Formula & Symmetry & System & Theory & Remark & Result \\
\hline
single Si atom adsorbed on monolayer 1T-PtS2 & - & - & rev-vdW-DF2 & the same calculation in r2SCAN+rVV10 missed its lab check on barriers & hopping barrier along the easiest diffusion direction 0.226 eV \\
InGaZnO4 & P2/m & W on In's site next to a vacancy of Ga, Ga and Zn ordered in rows, charge -1, spin 1/2, on the In site with 6 O at a mean 2.19 Å, about C1 symmetry, nucleus: In with 6 O at 2.13 to 2.31 Å, 3.34 Å from the atom with the most spin & PBEsol on HSE06 geometries & sensitive to the k-mesh & C_Q(¹¹⁵In) 239 MHz; spin-up minus spin-down electron count in the atom's Voronoi cell 0.025 electrons \\
AA-stacked bilayer 1T-GeI2 & - & sites lettered from the bottom, anions in capitals & rev-vdW-DF2 & not checked against measurements & in-plane rigid-layer mode frequency 12.9 1/cm; rigid-layer compressional mode frequency 24.3 1/cm \\
tetragonal strontium titanium trioxide & - & Os(Ti), charge 0, spin 1, about C1 symmetry, nucleus: O with 1 Os at 1.94 Å, 1 Ti at 2.00 Å and 3 Sr at 2.68 to 2.78 Å, 1.94 Å from the atom with the most spin & PBEsol on HSE06 geometries & some of the distortion may be the host's own & ¹⁷O isotropic hyperfine coupling constant -0.61 MHz; ¹⁷O anisotropic HFCC A_aniso (A∥ = A_iso + 2A_aniso) 6.07 MHz; ¹⁷O quadrupolar coupling constant C_Q -2.77 MHz; spin-up minus spin-down electron count in the atom's Voronoi cell 0.172 electrons \\
HfF4(100) plus one HfF4 unit & - & reaction Hf* + 4 F* + 2 Si(CH3)3(OCH3)(g) → HfF2(OCH3)2(g) + 2 SiF(CH3)3(g) at the added Hf atom (originally bonded to 6 F), 1.52 nm² cell & HSE06-D3(BJ)//r2SCAN+rVV10 & r2SCAN+rVV10 missed its lab check on which materials etch & overall reaction energy per removed atom 1.39 eV \\
amorphous In-Ga-Zn-O (In:Ga:Zn = 2:1:2) & - & Ga atom (bonded to 4 O; 3.82 Å from the defect) at an O vacancy (charge 0; the missing O was bonded to 1 In, 1 Ga and 1 Zn; nearest metals Ga at 1.6 Å, In at 1.6 Å, Zn at 2.0 Å, In at 3.3 Å and Zn at 3.4 Å) & LAK on r2SCAN geometries & such values missed their lab check; a learned potential made the glass & ⁷¹Ga C_Q 27.9 MHz \\
4H-carborundum & P6_3mc, No. 186 & Mg(Si)-Mg(Si) pair, in its lowest form at each charge & DD-r2SCAN & the spin is unsure; not checked against measurements & acceptor level (0/-) above E_v 0.82 eV; pressure coefficient of the (0/-1) charge transition level with respect to the valence band edge 1 meV/GPa; d[E_C − ε(0/-1)]/dP 2 meV/GPa \\
Co (cobalt metal) & P6_3/mmc, No. 194 & in biaxial tension in (0001), equal strains in the plane, free along its normal & RPBE & - & average biaxial true stress at 0.8% equibiaxial strain 3.29 GPa; average biaxial true stress at 2% equibiaxial strain 7.62 GPa; average biaxial true stress at 4% equibiaxial strain 13.5 GPa; average biaxial true stress at 6% equibiaxial strain 17.6 GPa; average biaxial true stress at 8% equibiaxial strain 20.0 GPa; average biaxial true stress at 10% equibiaxial strain 21.2 GPa \\
yttrium and tungsten co-doped ZrO2, monoclinic P21/c polymorph, 6.25% and 3.12% of cation sites respectively & - & stress-free, one quasi-random Zr29Y2WO64 cell & LDA & not checked against measurements & minimum pseudocubic lattice parameter 5.095 Å; intermediate pseudocubic lattice parameter 5.191 Å; longest cell edge in the pseudocubic setting 5.244 Å \\
vapor-phase protonolysis of Ir(Me-amd)(CO)2 with HI, releasing N,N'-dimethylacetamidine (HMe-amd) and leaving IrI(CO)2 & - & HMe-amd: N,N'-dimethylacetamidine, Me-amd: N,N'-dimethylacetamidinate & collision-limit rate theory on ωB97M-V//ωB97X-D3(BJ) & this method missed its lab check on rates; no saddle was found, and the real rate may be far lower; the pair may be trapped as a complex; a second search found a slower path, over a saddle & log10 of an upper limit on the rate constant (cm³ molecule⁻¹ s⁻¹) at 100 °C in the high-pressure limit -13.8; log10 of an upper limit on the rate constant (cm³ molecule⁻¹ s⁻¹) at 200 °C in the high-pressure limit -12.2; log10 of an upper limit on the rate constant (cm³ molecule⁻¹ s⁻¹) at 300 °C in the high-pressure limit -11.2; log10 of an upper limit on the rate constant (cm³ molecule⁻¹ s⁻¹) at 400 °C in the high-pressure limit -10.5 \\
Ru (elemental ruthenium) & P6_3/mmc, No. 194 & Al_Ru-O_i pair, 96-site supercell, 1.75 Å apart, sharing no host neighbours, O beside 3 Ru & r2SCAN & not checked against measurements & binding energy E_b (positive values indicate an attractive interaction) 0.892 eV \\
reaction of H2O with GeF(OH)(SiH3)2 in water to give GeF(OH)2(SiH3) and SiH4 & - & undissociated molecules at 1 mol/L in pure water, no explicit solvent & DLPNO-CCSD(T)/CBS//B3LYP-D4 plus ωB97M-V/SMD solvation & checked against only a few measurements & free-energy change ΔG from reactants to products at 25 °C -37.8 kJ/mol \\
Ni2Al3 intermetallic & P-3m1, No. 164 & vacancy-mediated Os diffusion, on Al's site, paired with a vacancy of Al & optB86b-vdW on r2SCAN geometries & the same calculation in r2SCAN missed its lab check & activation energy of diffusion at a fixed vacancy concentration 1.10 eV \\
dissociation of adsorbed CH3CH2OH into adsorbed CH3CHOH and H on CH2CHCH2-precovered Mo(110) (2.7 CH2CHCH2 per nm²) & - & 1.12 nm² cell & optB88-vdW//rev-vdW-DF2 & the same calculation in rev-vdW-DF2 missed its lab check on clean surfaces' barriers & energy barrier for the surface reaction from the adsorbed initial state 0.76 eV; reverse activation barrier from the separately adsorbed products 1.01 eV; E_TS(covered) − E_TS(clean), both relative to the gas phase 0.22 eV \\
HfO2 in the antipolar Pbca structure, dual-substituted on the cation sublattice with 6.25% Y and 6.25% V & - & stress-free, one quasi-random Hf28Y2V2O64 cell & HSE06 on r2SCAN+rVV10 geometries & not checked against measurements & theoretical VBM–CBM gap (counting any defect levels) 3.10 eV \\
Ti(OiPr)4 adsorbed on bare Pd(111) & - & coverage 0.61 per nm², intact & r2SCAN+rVV10 & - & length of the shortest adsorbate-to-surface O-Pd bond 2.23 Å; largest change in d(Ti–O) from the free to the adsorbed molecule 0.056 Å; largest change in d(C–O) from the free to the adsorbed molecule 0.025 Å; largest change in d(C–H) from the free to the adsorbed molecule 0.017 Å \\
hydroxylated (0001) surface of α-Al2O3 with a bridging OH density of 15.3 nm⁻² & - & N atom (bonded to C and Ta; accepting an H bond from O) of intact adsorbed Ta(NtBu)(NMe2)3, coverage 0.73 per nm² & r2SCAN ΔSCF on r2SCAN+rVV10 geometries & its lab check passed, but had no case like this & N 1s BE (vs. E_vac of the adsorbate-free surface, one-point calibration to experiment) 400.77 eV \\
hydroxylated anatase TiO2(001) slab with 4.7 terminally bound OH per nm² of surface & - & Ti atom (in Br3Ti; bonded to 3 Br, and to 2 O of the surface) of the adsorbed product of the step O-H* + TiBr4 → O-TiBr3* + HBr, coverage 0.78 per nm² & r2SCAN ΔSCF on r2SCAN+rVV10 geometries & not checked against measurements; the real surface's full reconstruction is left out; the product may have lower forms; less sure for a transition metal in a compound & XPS chemical shift of Ti 2p3/2 vs. Ti bonded to 4 Br in TiBr4(g) -1.13 eV; Ti 2p3/2 binding-energy shift excluding final-state relaxation, relative to Ti coordinated to 4 Br in gaseous TiBr4 -0.07 eV; core-hole screening part of the Ti 2p3/2 CLS relative to Ti coordinated to 4 Br in an isolated TiBr4 molecule -1.06 eV \\
reaction HI* + O* → OH* + I* on Sc/Si-terminated ScSi(010) (axes c < a < b) & - & - & RPBE//rev-vdW-DF2 & not checked against measurements & ΔE_r (each adsorbed species calculated separately) -2.34 eV \\
wurtzite ZnO containing 50 at.% calcium relative to total cations & - & stress-free, one quasi-random Zn24Ca24O48 cell, single domain & LDA & the same calculation in r2SCAN+rVV10 missed its lab check; uncertain, as one strain is very soft & d33 62.6 pm/V; d31 -21.9 pm/V; d15 -4.7 pm/V \\
zinc-blende GaAs & F-43m & Si on As's site next to a vacancy of As, net spin 0 μB at charge +2 and 1 μB at charge +1 & HISS & one charge is never the lowest (negative U); such barriers missed their lab check, and real ones can be far lower & Marcus activation energy for hole capture by the defect in charge state +1 0.02 eV \\
gaseous CoH(iPr-amd) & - & name: (N,N'-diisopropylacetamidinato)hydridocobalt & binary-encounter-Bethe (BEB) theory on Hartree-Fock orbitals with an ωB97M-V threshold & not checked against measurements; its ionization threshold is unsure & peak electron-impact TICS 26.6 Å²; electron energy at which the ionization cross section peaks 81 eV \\
bare Ga2O3(010) in its β phase & - & ordered monolayer of the sulfonic acid C12H26O3S (R-SO3H → RSO3* + H*, R = dodecyl, H* on a surface anion), 1.46 molecules per nm², 1 per cell & rev-vdW-DF2 & this kind of calculation missed its lab check; such tilts were far too large & chain tilt with respect to the substrate normal 75 degrees \\
V_O defect in the vicinity of the interface between HfO2/SiO2 and Si0.75Ge0.25(001) coherently strained to Si & - & 0.3 Å into the Si0.75Ge0.25 from interface 1, the upper (001) face of Si0.75Ge0.25 against SiO2, total charge 0, reaction: Si-Si + H2O → Si-OH + H-Si & HSE06 & one path at one site in one model; the molecule starts bonded to another atom; not checked against measurements & initial-state energy relative to the isolated neutral site and gas-phase H2O -1.45 eV \\